With N12, we obtain for a P dopant on a C site (P_C) (next to 6 Zr) in C2 S2 Y1 Zr3 (P3m1) (1 in 8) an average DOS within approximately ±0.4 eV of the Fermi level of 0.306 states/eV per atom.

Calculations on a neutral Ti interstitial in HfTi4Se8Te2 (P-3m1) (45-atom cell) with rev-vdW-DF2 yield an average DOS within approximately ±0.4 eV of the Fermi level of 0.501 states/eV per atom.

With DFT (PBEsol), we obtain for Ag2HgSnOTe3 (Cm) an average DOS within approximately ±0.4 eV of the Fermi level of 0.193 states/eV per atom.

Calculations on La1 P1 Pd1 (P6_3/mmc) with r2SCAN meta-GGA (remark: doubtful) yield an average DOS within approximately ±0.4 eV of the Fermi level of 0.300 states/eV per atom.

With DFT (PBEsol), we obtain for V2CuNi (C2/m) an average DOS within approximately ±0.4 eV of the Fermi level of 1.037 states/eV per atom.

Calculations on a neutral O interstitial (O_i) in Co1 Ni2 Pt2 (R3m) (35-atom cell) with r2SCAN+rVV10 yield an average DOS within approximately ±0.4 eV of the Fermi level of 0.912 states/eV per atom, a spin polarization P close to the Fermi level of -54.88 %, a net μ_spin per cell of 29.41 μB and a largest atomic spin magnetic moment of 2.120 μB.

With DFT (PBEsol), we obtain for a neutral W vacancy (site 1 of 4) in Ta2W9Mo (I4/mmm) (24-atom cell) an average DOS within approximately ±0.4 eV of the Fermi level of 0.544 states/eV per atom.

With r2SCAN meta-GGA, we obtain for C2 In2 Ta1 Ti3 (P3m1) an average DOS within approximately ±0.4 eV of the Fermi level of 0.352 states/eV per atom.